Task: estimate the DFT-r2SCAN result for La4RuPd3 (space group Pmm2).
Answer: elastic constant (C44) 33.0 GPa, elastic constant (C55) 15.8 GPa and elastic constant (C66) 21.7 GPa

Task: estimate the DFT-r2SCAN result for CuZrGeAs (space group P4/nmm, no. 129).
Answer: elastic constant (C11) 209 GPa, elastic constant (C12) 84.8 GPa, elastic constant (C13) 92.6 GPa, elastic constant (C33) 180 GPa, elastic constant (C44) 69.3 GPa and elastic constant (C66) 83.5 GPa

Task: estimate the DFT-r2SCAN result for Cu2MgO4 (space group Cmcm).
Answer: elastic constant (C11) 350 GPa, elastic constant (C12) 109 GPa, elastic constant (C13) 90.5 GPa, elastic constant (C22) 327 GPa, elastic constant (C23) 138 GPa and elastic constant (C33) 324 GPa

Q: What does r2SCAN+U give for WTiSr₂O₆ (space group P1̄, no. 2)?
A: The elastic constant (C24) is 10.5 GPa, the elastic constant (C25) is 3.7 GPa, the elastic constant (C26) is -9.5 GPa, the elastic constant (C34) is -27.4 GPa, the elastic constant (C35) is -26.5 GPa and the elastic constant (C36) is 12.4 GPa.

Task: estimate the r2SCAN+rVV10 result for tin dithiocyanate (space group P1̄, no. 2).
Answer: elastic constant (C24) -3.0 GPa, elastic constant (C25) 2.6 GPa, elastic constant (C26) -3.7 GPa, elastic constant (C34) 2.2 GPa, elastic constant (C35) -4.7 GPa and elastic constant (C36) 0.5 GPa

Q: What does DFT-r2SCAN give for NiCaCN (space group P4/nmm, no. 129)?
A: The elastic constant (C11) is 229 GPa, the elastic constant (C12) is 163 GPa, the elastic constant (C13) is 73.7 GPa, the elastic constant (C33) is 319 GPa, the elastic constant (C44) is 72.3 GPa and the elastic constant (C66) is 137 GPa.

Q: What does DFT-r2SCAN give for ZnMg₃Sr₂ (space group R3̄m, no. 166)?
A: The elastic constant (C11) is 55.2 GPa, the elastic constant (C12) is 18.9 GPa, the elastic constant (C13) is 14.4 GPa, the elastic constant (C33) is 57.1 GPa, the elastic constant (C44) is 17.0 GPa and the elastic constant (C14) is 5.3 GPa.

Q: What does DFT-r2SCAN give for Bi₃ZnZr₅ (space group P6₃/mcm, no. 193)?
A: The elastic constant (C11) is 201 GPa, the elastic constant (C12) is 69.7 GPa, the elastic constant (C13) is 55.3 GPa, the elastic constant (C33) is 220 GPa and the elastic constant (C44) is 56.6 GPa.

Task: estimate the DFT-r2SCAN result for NbLi₇O₆ (space group R3, no. 146).
Answer: elastic constant (C15) 12.2 GPa

Task: estimate the r2SCAN+rVV10 result for C₁₀H₁₆ClNO (space group P2₁, no. 4).
Answer: elastic constant (C46) 0.6 GPa

Q: What does DFT-r2SCAN give for HfTi6Mn2 (space group C2/m)?
A: The elastic constant (C11) is 229 GPa, the elastic constant (C12) is 74.5 GPa, the elastic constant (C13) is 90.4 GPa, the elastic constant (C22) is 276 GPa, the elastic constant (C23) is 79.6 GPa and the elastic constant (C33) is 222 GPa.

Q: What does DFT-r2SCAN give for Au₂LaSr (space group Amm2, no. 38)?
A: The elastic constant (C11) is 80.4 GPa, the elastic constant (C12) is 47.4 GPa, the elastic constant (C13) is 45.2 GPa, the elastic constant (C22) is 72.1 GPa, the elastic constant (C23) is 39.0 GPa and the elastic constant (C33) is 83.5 GPa.

Q: What does DFT-r2SCAN give for FeNi3 (space group Pmmn)?
A: The elastic constant (C44) is 90.2 GPa, the elastic constant (C55) is 81.4 GPa and the elastic constant (C66) is 88.5 GPa.

Task: estimate the DFT-r2SCAN result for Ca₂OSe (space group P4/nmm, no. 129) (remark: elastically unstable).
Answer: elastic constant (C11) 35.5 GPa, elastic constant (C12) 146 GPa, elastic constant (C13) 25.0 GPa, elastic constant (C33) 122 GPa, elastic constant (C44) 25.0 GPa and elastic constant (C66) 58.3 GPa

Task: estimate the DFT-r2SCAN result for In₂Ni₃Ti₂ (space group R3̄m, no. 166).
Answer: elastic constant (C11) 211 GPa, elastic constant (C12) 96.9 GPa, elastic constant (C13) 76.8 GPa, elastic constant (C33) 193 GPa, elastic constant (C44) 47.8 GPa and elastic constant (C14) -2.2 GPa

Task: estimate the DFT-r2SCAN result for Zn₅Mg₇ (space group C2/m, no. 12).
Answer: elastic constant (C44) 17.8 GPa, elastic constant (C55) 31.0 GPa, elastic constant (C66) 34.0 GPa, elastic constant (C15) 9.2 GPa, elastic constant (C25) 5.2 GPa and elastic constant (C35) -1.1 GPa

Task: estimate the DFT-r2SCAN result for FeW₃Ta₄ (space group Pmmm, no. 47).
Answer: elastic constant (C44) 119 GPa, elastic constant (C55) 85.2 GPa and elastic constant (C66) 87.1 GPa

Task: estimate the r2SCAN+rVV10 result for BaPtS2 (space group Cmcm).
Answer: elastic constant (C11) 87.5 GPa, elastic constant (C12) 35.0 GPa, elastic constant (C13) 23.4 GPa, elastic constant (C22) 96.8 GPa, elastic constant (C23) 27.4 GPa and elastic constant (C33) 75.2 GPa

Q: What does DFT-r2SCAN give for Ga₂La₄Si₅ (space group P2/m, no. 10)?
A: The elastic constant (C11) is 129 GPa, the elastic constant (C12) is 59.4 GPa, the elastic constant (C13) is 26.9 GPa, the elastic constant (C22) is 139 GPa, the elastic constant (C23) is 51.8 GPa and the elastic constant (C33) is 132 GPa.

Q: What does DFT-r2SCAN give for Ta₂Sr₆O₁₁ (space group P1, no. 1)?
A: The elastic constant (C24) is 5.1 GPa, the elastic constant (C25) is 1.9 GPa, the elastic constant (C26) is 7.0 GPa, the elastic constant (C34) is -3.7 GPa, the elastic constant (C35) is -4.0 GPa and the elastic constant (C36) is 1.1 GPa.

Q: What does r2SCAN+U give for Ti₆CrO₁₂ (space group P1̄, no. 2)?
A: The elastic constant (C11) is 288 GPa, the elastic constant (C12) is 179 GPa, the elastic constant (C13) is 142 GPa, the elastic constant (C22) is 299 GPa, the elastic constant (C23) is 160 GPa and the elastic constant (C33) is 327 GPa.

Q: What does DFT-r2SCAN give for Au₄SrSi₂ (space group Cmmm, no. 65)?
A: The elastic constant (C44) is 37.9 GPa, the elastic constant (C55) is 16.4 GPa and the elastic constant (C66) is 44.5 GPa.

Task: estimate the DFT-r2SCAN result for Mn₂NdGe₂ (space group I4/mmm, no. 139).
Answer: elastic constant (C11) 159 GPa, elastic constant (C12) 42.1 GPa, elastic constant (C13) 49.1 GPa, elastic constant (C33) 144 GPa, elastic constant (C44) 58.3 GPa and elastic constant (C66) 54.6 GPa

Task: estimate the DFT-r2SCAN result for Cu₂C₅NH₄SBr (space group Pc, no. 7).
Answer: elastic constant (C46) -4.8 GPa